r2SCAN meta-GGA predicts that an O atom (bonded to 1 Ga and 2 Zn; 3.28 Å from the defect) at interstitial H (charge +1; as a hydroxyl; nearest metals In at 2.5 Å, Zn at 2.5 Å, Zn at 2.5 Å, Ga at 2.8 Å and Zn at 3.1 Å) in InGaZnO4 in the amorphous phase (remark: not checked against measurements; a learned potential made the glass; without the cell's charged background, about 0.2 eV higher per unit of positive charge; with the core hole its sign may differ) has an O 1s XPS binding energy shift (initial-state approximation) referenced to the mean of all O sites in the defect-free film of 0.47 eV and an initial-state chemical shift of the O 1s XPS binding energy from the same atom's defect-free value of 0.10 eV.
r2SCAN meta-GGA predicts that an O atom (bonded to 4 In; 2.61 Å from the defect) at two interstitial H from a split H2 (charge 0; as one H on metal and a hydroxyl; the metals nearest to either H are In at 1.8 Å, Ga at 2.6 Å, In at 2.7 Å, In at 2.7 Å and In at 2.8 Å) in a-InGaO (In:Ga = 2:1) (remark: not checked against measurements; a learned potential made the glass; with the core hole its sign may differ) has an O 1s XPS binding energy shift (initial-state approximation) referenced to the mean of all O sites in the defect-free film of 0.25 eV and an initial-state chemical shift of the O 1s XPS binding energy from the same atom's defect-free value of 0.29 eV.
r2SCAN meta-GGA predicts that an O atom (bonded to 2 In and 2 Zn; 2.69 Å from the defect) at an O vacancy (charge +2; the missing O was bonded to 1 In and 3 Zn; nearest metals Zn at 2.3 Å, In at 2.4 Å, Zn at 2.8 Å, Zn at 2.9 Å and Zn at 3.0 Å) in a-InZnO (In:Zn = 1:2) (remark: not checked against measurements; a learned potential made the glass; without the cell's charged background, about 0.2 eV higher per unit of positive charge; with the core hole its sign may differ) has an O 1s XPS binding energy shift (initial-state approximation) referenced to the mean of all O sites in the defect-free film of 0.63 eV and an initial-state chemical shift of the O 1s XPS binding energy from the same atom's defect-free value of 0.57 eV.
r2SCAN meta-GGA predicts that an O atom (bonded to 1 In and 3 Zn; to 2 In and 3 Zn without the defect; 2.86 Å from the defect) at an O vacancy holding one H (charge -1; as H on metal; the missing O was bonded to 4 Zn; nearest metals Zn at 1.7 Å, Zn at 1.8 Å, Zn at 1.9 Å, Zn at 2.1 Å and Zn at 3.2 Å) in a-InZnO (In:Zn = 1:5) (remark: not checked against measurements; a learned potential made the glass; it may ionize in a larger cell; metals trap two of the electrons, and in HSE06 such forms are almost never as stable as charge +1; without the cell's charged background, about 0.2 eV higher per unit of positive charge; with the core hole its sign may differ) has an O 1s XPS binding energy shift (initial-state approximation) referenced to the mean of all O sites in the defect-free film of -0.22 eV and an initial-state chemical shift of the O 1s XPS binding energy from the same atom's defect-free value of -0.26 eV.
r2SCAN meta-GGA gives an O atom (bonded to 3 In; 3.75 Å from the defect) at an O vacancy holding one H (charge +1; as H on metal; the missing O was bonded to 4 In; nearest metals In at 2.0 Å, In at 2.3 Å, In at 2.4 Å, In at 2.8 Å and In at 4.0 Å) in In2O3 in the amorphous phase (remark: not checked against measurements; a learned potential made the glass; without the cell's charged background, about 0.2 eV higher per unit of positive charge; with the core hole its sign may differ) an O 1s XPS binding energy shift (initial-state approximation) referenced to the mean of all O sites in the defect-free film of 0.00 eV and an initial-state chemical shift of the O 1s XPS binding energy from the same atom's defect-free value of -0.04 eV.
r2SCAN meta-GGA gives an O atom (neighbours Zn at 1.92 Å (which has 4 O), Zn at 1.93 Å (4 O), Zn at 1.95 Å (4 O), Zn at 1.99 Å (4 O)) in amorphous In-Zn oxide (In:Zn = 2:1) (defect-free, quenched sample 3) (remark: not checked against measurements; a learned potential made the glass) an O 1s XPS binding energy shift (initial-state approximation) referenced to the mean of all O sites in the defect-free film of 0.42 eV.
r2SCAN meta-GGA predicts that an O atom (bonded to 1 In, 1 Ga and 1 Zn; 2.92 Å from the defect) at an O vacancy holding one H (charge -1; as H on metal; the missing O was bonded to 2 In, 1 Ga and 1 Zn; nearest metals In at 2.1 Å, Zn at 2.1 Å, Ga at 2.3 Å, In at 2.9 Å and Ga at 3.4 Å) in amorphous oxide with a metal composition of In:Ga:Zn = 2:3:1 (remark: not checked against measurements; a learned potential made the glass; it may ionize in a larger cell; metals trap two of the electrons, and in HSE06 such forms are almost never as stable as charge +1; without the cell's charged background, about 0.2 eV higher per unit of positive charge; with the core hole its sign may differ) has an O 1s XPS binding energy shift (initial-state approximation) referenced to the mean of all O sites in the defect-free film of -0.80 eV and an initial-state chemical shift of the O 1s XPS binding energy from the same atom's defect-free value of 0.19 eV.
r2SCAN meta-GGA predicts that an O atom (bonded to 4 In; 2.47 Å from the defect) at an O vacancy holding one H (charge -1; as H on metal; the missing O was bonded to 3 In and 1 Ga; nearest metals In at 1.9 Å, In at 2.0 Å, Ga at 2.1 Å, In at 2.7 Å and Ga at 3.7 Å) in a-InGaO (In:Ga = 3:1) (remark: not checked against measurements; a learned potential made the glass; it may ionize in a larger cell; metals trap two of the electrons, and in HSE06 such forms are almost never as stable as charge +1; without the cell's charged background, about 0.2 eV higher per unit of positive charge; with the core hole its sign may differ) has an O 1s XPS binding energy shift (initial-state approximation) referenced to the mean of all O sites in the defect-free film of 0.48 eV and an initial-state chemical shift of the O 1s XPS binding energy from the same atom's defect-free value of 0.20 eV.
r2SCAN meta-GGA gives an O atom (bonded to 2 In and 2 Zn; to 1 In and 2 Zn without the defect; 2.98 Å from the defect) at an O vacancy (charge +2; the missing O was bonded to 1 In and 3 Zn; nearest metals Zn at 1.9 Å, Zn at 2.4 Å, Zn at 2.4 Å, In at 2.6 Å and Zn at 3.1 Å) in amorphous oxide with a metal composition of In:Ga:Zn = 2:1:2 (remark: not checked against measurements; a learned potential made the glass; without the cell's charged background, about 0.2 eV higher per unit of positive charge; with the core hole its sign may differ) an O 1s XPS binding energy shift (initial-state approximation) referenced to the mean of all O sites in the defect-free film of -0.12 eV and an initial-state chemical shift of the O 1s XPS binding energy from the same atom's defect-free value of 0.36 eV.
r2SCAN meta-GGA gives an O atom (bonded to 2 In and 1 Ga; 3.04 Å from the defect) at an O vacancy holding one H (charge +1; as H on metal; the missing O was bonded to 3 In; nearest metals In at 2.1 Å, In at 2.3 Å, In at 2.5 Å, In at 3.1 Å and In at 3.2 Å) in amorphous oxide with a metal composition of In:Ga:Zn = 4:1:1 (remark: not checked against measurements; a learned potential made the glass; without the cell's charged background, about 0.2 eV higher per unit of positive charge; with the core hole its sign may differ) an O 1s XPS binding energy shift (initial-state approximation) referenced to the mean of all O sites in the defect-free film of 0.13 eV and an initial-state chemical shift of the O 1s XPS binding energy from the same atom's defect-free value of 0.04 eV.
r2SCAN meta-GGA gives an O atom (bonded to 1 In and 3 Zn; 2.61 Å from the defect) at an O vacancy holding one H (charge -1; as H on metal; the missing O was bonded to 3 In and 1 Zn; nearest metals In at 2.0 Å, In at 2.1 Å, Zn at 2.4 Å, Zn at 3.2 Å and Zn at 3.2 Å) in amorphous oxide with a metal composition of In:Ga:Zn = 2:1:3 (remark: not checked against measurements; a learned potential made the glass; it may ionize in a larger cell; metals trap two of the electrons, and in HSE06 such forms are almost never as stable as charge +1; includes a lasting rearrangement of the glass; without the cell's charged background, about 0.2 eV higher per unit of positive charge; with the core hole its sign may differ) an O 1s XPS binding energy shift (initial-state approximation) referenced to the mean of all O sites in the defect-free film of 0.18 eV and an initial-state chemical shift of the O 1s XPS binding energy from the same atom's defect-free value of -0.30 eV.
r2SCAN meta-GGA predicts that an O atom (bonded to 1 In and 2 Ga; 2.93 Å from the defect) at interstitial H (charge -1; as a hydroxyl; nearest metals In at 2.7 Å, In at 2.7 Å, In at 2.7 Å, In at 2.8 Å and Ga at 3.1 Å) in amorphous In-Ga-Zn oxide (In:Ga:Zn = 3:1:1) (remark: not checked against measurements; a learned potential made the glass; metals trap two of the electrons, and in HSE06 such forms are almost never as stable as charge +1; includes a lasting rearrangement of the glass; without the cell's charged background, about 0.2 eV higher per unit of positive charge; with the core hole its sign may differ) has an O 1s XPS binding energy shift (initial-state approximation) referenced to the mean of all O sites in the defect-free film of 0.15 eV and an initial-state chemical shift of the O 1s XPS binding energy from the same atom's defect-free value of -0.09 eV.